formula  method  remark  result
SiH2Cl adsorbate on Rh(211)  rev-vdW-DF2  a bond is so stretched that an adsorbate may be little more than its pieces; some starts fell apart, so it may be short-lived  shortest bond from adsorbate Si to surface Rh 2.29 Å; shortest bond from adsorbate H to surface Rh 1.64 Å; shortest bond from adsorbate Cl to surface Rh 2.45 Å; Si-H bond length within the adsorbate 1.49 Å; Si-Cl bond length within the adsorbate 2.23 Å
surface-bound cyclo[CH(Si)CHCHCHCH] on the Si-terminated RhSi(011) slab (MnP-type bulk cell with b < a < c)  rev-vdW-DF2  -  shortest bond from adsorbate Si to surface Rh 2.30 Å; shortest bond from adsorbate Si to surface Si 2.73 Å; shortest bond from adsorbate C to surface Si 1.95 Å; Si-C bond length within the adsorbate 2.00 Å; longest C-C bond length within the adsorbate 1.56 Å